{"formula": "single Ir adatom at a B-type step on Ir(111) with Al in every other edge site", "xc": "transition-state theory on RPBE with r2SCAN+rVV10's prefactor", "remark": "the same calculation in r2SCAN+rVV10 missed its lab check on barriers; the adatom is metastable, as it's lower once it enters or rearranges the surface; the added element's arrangement is assumed", "terrace hopping rate per path at 25 °C [s⁻¹]": 1.6e+07, "terrace hopping rate per path at 100 °C [s⁻¹]": 1.7e+08, "terrace hopping rate per path at 250 °C [s⁻¹]": 2.6e+09, "terrace hopping rate per path at 400 °C [s⁻¹]": 1.2e+10}